| crystal | space group | system | method | remark | result |
|---|---|---|---|---|---|
| GaN | P63mc | Fe on Ga's site at the prismatic stacking fault on (11-20), with a shift of 1/2[1-101], charge 0 | r2SCAN meta-GGA | - | Q<sub>Bader</sub>(Fe), site nearest the fault plane 1.51 e; d<sub>NN</sub>(Fe), site closest to fault plane 1.941 angstrom; QTAIM charge of Fe at a site remote from the fault 1.54 e; Fe nearest-neighbour distance far from the fault plane 1.966 angstrom; relaxation volume at a bulk-like site far from the fault plane 0.9 Å^3 |
| amorphous HfO2 with 6.7 OH per nm² | - | Cl atom (bonded to Hf of the surface) of reacted SiCl4 (split into Cl3Si (on O) and Cl (on Hf)), coverage 0.84 per nm² | r²SCAN on r²SCAN+rVV10 geometries | one small patch, and a learned potential made the glass; other products may be lower | Cl Bader charge (ground state) -0.76 e; Cl Bader charge (core-hole state, incl. hole charge) 0.02 e; adsorbate's uptake of Bader electrons in response to core ionisation (overstates the charge transfer) 0.19 |
| elementary step SiH<sub>2</sub>OC(CH<sub>3</sub>)(CHC(CH<sub>3</sub>)(O))(ads) → acac(ads) + SiH<sub>2</sub>(ads) on the Mo(110) surface | - | acac: acetylacetonate | harmonic transition-state theory on optB88-vdW//rev-vdW-DF2 | the same calculation in rev-vdW-DF2 missed its lab check on barriers | base-10 logarithm of the forward reaction rate constant in s⁻¹ at 200 °C 12.6; base-10 logarithm of the forward reaction rate constant in s⁻¹ at 300 °C 12.7; base-10 logarithm of the forward reaction rate constant in s⁻¹ at 400 °C 12.7; log10 of the site-normalized backward rate constant in s⁻¹ at unit coverages, 300 °C 6.1 |
| Ru | P63/mmc | open step along [1-100] on the (0001) surface, unreconstructed, one layer high, from the vicinal (11-28) surface with terraces 5.4 Å wide, mean of two alternating steps | RPBE on rescaled PBEsol geometries | such dipoles came out smaller than the few measured ones | step dipole per period along the edge (positive values lower the work function) 0.369 D |
| free-standing wurtzite (P6_3mc) ZnO(11-20) slab with 10 cation layers | - | 3 HF adsorbed on each surface per 29 Å² cell | r²SCAN+rVV10 | not checked against measurements; sensitive to the arrangement of H | absolute vacuum-level difference between the two surfaces 0.00 eV; ΔIP vs. bare film (bulk VBM reference, mean of both surfaces) 0.56 eV |
| monoclinic ZrO<sub>2</sub> (P21/c) alloyed with Sc and Mo at 6.25% and 3.12% of the metal sites, respectively | - | stress-free, Zr<sub>29</sub>Sc<sub>2</sub>MoO<sub>64</sub> SQS supercell, one configuration | r²SCAN+rVV10 | not checked against measurements | B<sub>H</sub> 162 GPa; G<sub>VRH</sub> 90 GPa |
| V_O near the SiO<sub>2</sub>/Si(001) interface, model 3 | - | d = 2.7 Å from interface 1 into a-SiO<sub>2</sub>, local coordination 2 × Si | HSE06 hybrid DFT | one site in one model | total spin magnetization in charge state +1 1 μB; R<sub>min</sub>(Si-Si) across the vacancy (charge +1) 4.76 angstrom; largest local magnetic moment by Hirshfeld analysis, on Si, charge state +1 0.43 μB |
| gas-phase dissociative ionization e⁻ + AlCpCl2 → AlCl2⁺ + Cp + 2 e⁻ | - | - | PBE0-D3(BJ)//ωB97X-D3(BJ) | not checked against measurements | reaction threshold energy from thermochemistry at 0 K 11.30 eV |
| the gas-phase dissociation CuF(NH2) → CuF + NH2 | - | - | r²SCAN-D4//ωB97X-D3(BJ) | not checked against measurements; the double hybrid and the other functionals disagree | BDE(0 K) 3.10 eV |
| C | Fd-3m, #227 | point defect As<sub>i</sub>, q = +2, 1 unpaired spin, defect density 1e20 cm⁻³, RTA at 300 K without phonon-carrier scattering | HSE06 (partly with r²SCAN force constants) + T-matrix and Boltzmann transport | the same calculation in r2SCAN missed its lab check on dopants that give free carriers; leaves out scattering by the defect's spin or reorientation; from a small supercell, whose images affect the defect strongly | phonon frequency at 50% cumulative lattice thermal conductivity 3.8 THz; mean free path below which phonons carry 50% of the heat 1400 nm |
| InGaZnO<sub>4</sub> | P2/m, #10 | Sn<sub>Ga</sub>-O<sub>i</sub> pair, Ga and Zn ordered in rows, charge 0, spin 1/2, about C1 symmetry, nucleus: Zn with 5 O at 1.94 to 2.14 Å, 2.14 Å from the atom with the most spin, mean of 2 alike | r²SCAN on HSE06 geometries | this charge is never the stable one; the isotropic part lacks core polarization | a<sub>iso</sub>(⁶⁷Zn) -20.9 MHz; axial component (A∥ − A<sub>iso</sub>)/2 of the ⁶⁷Zn hyperfine tensor 0.92 MHz |
| anatase TiO<sub>2</sub> supercell of 12 formula units with 4 Mg and 8 Ta substituting for Ti | - | most stable arrangement identified, cell fully relaxed at 0 GPa | r²SCAN+rVV10 | this method missed its lab check; these methods wrongly put other TiO2 phases below rutile | total energy with respect to the rutile phase 117.2 meV per formula unit |
| gaseous SbBr3 | - | name: antimony tribromide | binary-encounter-Bethe (BEB) theory on Hartree-Fock orbitals with an ωB97M-V threshold | not checked against measurements | electron-impact total ionization cross section (TICS) at 10 eV 0.0102 Å²; electron-impact total ionization cross section (TICS) at 12 eV 0.624 Å²; electron-impact total ionization cross section (TICS) at 15 eV 3.26 Å²; electron-impact total ionization cross section (TICS) at 20 eV 7.46 Å²; electron-impact total ionization cross section (TICS) at 30 eV 12.3 Å²; electron-impact total ionization cross section (TICS) at 50 eV 15.5 Å² |
| uncovered, distorted (100) face of TaN in its cubic phase | - | Si atom (bonded to N of the surface) of reacted SiCl4 (split into Si (on N) and 4 × Cl (on Ta)), areal coverage of 0.65 per square nanometer | RPBE ΔSCF on r²SCAN+rVV10 geometries | its lab check passed, but had no case like this; the thin slab distorts; the surface is metastable, as it has a lower form; the slab is probably too thin, so it may be 0.4 eV off; other products may be lower | Si 2p3/2 binding energy (referenced to the Fermi level, calibrated to one measured line) 101.23 eV |
| surface decomposition of AlH<sub>2</sub>I* to AlH<sub>2</sub>* + I* on the Al termination of Al<sub>3</sub>Ta(110) | - | - | optB88-vdW//rev-vdW-DF2 | the same calculation in rev-vdW-DF2 missed its lab check | E<sub>a</sub> from the adsorbed reactant 0.50 eV; transition-state energy relative to the gas-phase reactant -1.73 eV |
| transformation of surface-bound MoO<sub>2</sub>(NH<sub>3</sub>) into surface-bound MoO(NH<sub>2</sub>)(OH) on the Mo/N-terminated (001) facet of β-phase Mo<sub>2</sub>N | - | - | harmonic transition-state theory on RPBE//rev-vdW-DF2 | - | base-10 logarithm of the forward reaction rate constant in s⁻¹ at 200 °C 1.1; base-10 logarithm of the forward reaction rate constant in s⁻¹ at 300 °C 3.0; base-10 logarithm of the forward reaction rate constant in s⁻¹ at 400 °C 4.3; log10(k<sub>rev</sub>/s⁻¹) at 300 °C 8.8 |
| isolated neutral K–Ir atom pair | - | lowest-lying state found, central collision (b = 0), energy in the centre-of-mass frame | scalar-relativistic Hartree-Fock | not checked against measurements | distance of closest approach r<sub>0</sub> at E = 300 eV 0.850 angstrom; distance of closest approach r<sub>0</sub> at E = 1000 eV 0.618 angstrom; distance of closest approach r<sub>0</sub> at E = 3000 eV 0.4366 angstrom |
| ligand dissociation step Al(L)I* → AlI* + L* (L = N,N'-dimethylacetamidinate) on the Al/Ir-terminated IrAl(110) slab | - | Me-amd: N,N'-dimethylacetamidinate | RPBE//rev-vdW-DF2 | DFT didn't follow the whole path | E<sub>a</sub> from the adsorbed reactant 0.80 eV |
| Σ5 (790)/(11 -3 0)[001] asymmetric tilt grain boundary in bcc Ta | - | - | GGA-PBEsol | the same calculation in r2SCAN missed its lab check | γ<sub>GB</sub> 1.579 J/m² |
| gaseous GaCl3(py)⁻ | - | doublet, anion of: trichloro(pyridine)gallium | ωB97X-D3(BJ) | - | zero point energy (ZPE) 2.498 eV |
| the gas-phase dissociative ionization e⁻ + C2HF3 → C2F3 + H⁺ + 2 e⁻ | - | parent molecule: trifluoroethylene | PBE0-D3(BJ)//ωB97X-D3(BJ) | - | reaction threshold energy from thermochemistry at 0 K 18.49 eV |
| Pt2Si | I4/mmm | Si on Pt's site paired with one Pt vacancy | PBEsol + transition-state theory with r²SCAN vibrations | the same calculation in r2SCAN missed its lab check on diffusion in compounds; a lower path may exist | log10 of the defect diffusion coefficient along the c axis in cm²/s at 300 °C -13.0 |
| GaAs(110), with one OH on each top Ga and one H on each top As | - | etch step *Ga + *OH + HF(g) → *Ga-F + H2O(g) (HF turning OH into H2O), lateral cell area of 1.35 nm² | r²SCAN+rVV10 | the surface is metastable, as it has a lower form | zero-point energy correction to the activation barrier, relative to the adsorbed state -0.02 eV; ΔZPE of the transition state relative to the separated reactants 0.07 eV; ZPE correction to the adsorption energy before reaction 0.09 eV; zero-point energy correction to the reaction energy, from separated reactants to separated products 0.02 eV |
| Σ41 (443)[1-10] symmetric tilt grain boundary in diamond-cubic Si | - | - | r2SCAN meta-GGA | from thin grains and few k-points, so it can be tenths of an eV off; the cell has a built-in field | calculated band-gap energy 0.81 eV |
| Si<sub>0.5</sub>Ge<sub>0.5</sub>(100)-(2×1) with the single dangling bond of every dimer atom passivated by H | - | band of the Ge-H stretch of GeH bonded to two Ge and Si (one mode per cell) at the reacting site before the step Si-H* + Hf(NMe2)4 → Si-Hf(NMe2)3* + HNMe2, lateral cell size 1.2 nm² | GGA-PBEsol | one random arrangement of the alloy | band position (harmonic approximation) 2002 cm⁻¹ |
| α-cristobalite SiO2(101) with 4.9 single silanols per nm² | - | RuO4 adsorbed, 1.63 nm² cell | rev-vdW-DF2//r²SCAN+rVV10 | not checked against measurements | adsorption energy of the intact molecule, negative when bound -0.33 eV |
| alpha-Al<sub>2</sub>O<sub>3</sub> | - | point defect Ru<sub>Al</sub>, charge -1, atom: O with 3 Al at 1.80 to 1.92 Å and 1 Ru at 2.07 Å, 2.1 Å from the defect | HSE06 ΔSCF on r²SCAN geometries | such values missed their lab check | binding-energy shift of the O 1s photoemission peak from its position in the defect-free material -0.91 eV |
| β-Ga<sub>2</sub>O<sub>3</sub> | - | point defect C<sub>i</sub>, ground-state configuration in each charge state | DD-r²SCAN | not checked against measurements | P<sub>min</sub> (q = 0), lowest principal value of the elastic dipole tensor P<sub>ij</sub> (P > 0 for expansion) 9.7 eV; P<sub>2</sub> (q = 0), elastic dipole tensor eigenvalue with P<sub>1</sub> ≤ P<sub>2</sub> ≤ P<sub>3</sub> (positive for expansion) 14.3 eV; elastic dipole tensor, max. principal value (q = 0, > 0 for expansion) 24.9 eV |
| gaseous GaFI2 | - | - | rev-vdW-DF2//r²SCAN+rVV10 | only r2SCAN+rVV10 has a lab check's verdict | dimerisation energy per dimer, negative if bound -1.31 eV |
| amorphous TiO2 with 4.1 OH per nm² | - | reaction Ru(dmbd)(CO)3 → Ru(dmbd)(CO)2* + CO (Ru(dmbd)(CO)3 = tricarbonyl(2,3-dimethylbutadiene)ruthenium), 1.46 nm² cell, gas at 10 Pa | transition-state theory on optB88-vdW//r²SCAN+rVV10 | not checked against measurements; one patch of a glass that a learned potential made; with estimated vibrations | Arrhenius desorption energy E<sub>des</sub> of the gaseous product, T = 250 °C 0.29 eV; log10 of the first-order rate constant for desorption of the gaseous product in s⁻¹ at 250 °C 10.6 |
| gas-phase dissociative ionization e⁻ + VMe3 → VMe2⁺ (rearranged) + CH3 + 2 e⁻ | - | - | r²SCAN-D4//ωB97X-D3(BJ) | not checked against measurements | reaction threshold energy from thermochemistry at 0 K 8.93 eV |
| bare Cu(111) surface relative to amorphous SiO<sub>2</sub> with 4.1 OH nm⁻² | - | initial uptake of HfCl4 after the inhibitor 2,2,6,6-tetramethyl-3,5-heptanedione (enol) (100 Pa; a full layer wherever it stays), p<sub>precursor</sub> = 10 Pa | transition-state theory on r²SCAN+rVV10 (no better than guessing on published processes) | this method missed its lab check on sticking probabilities; first steps on ideal surfaces, not a film's selectivity; one patch of a glass that a learned potential made; the slab has a lower form; this approach missed its lab check on selectivity; uptake on Cu(111) may be too high; uptake on SiO2 is rough | log10 of the relative uptake rate on Cu(111) versus SiO<sub>2</sub> at 150 °C 0.0; log10 of the relative uptake rate on Cu(111) versus SiO<sub>2</sub> at 250 °C 1.7; log10 of the relative uptake rate on Cu(111) versus SiO<sub>2</sub> at 350 °C 2.2 |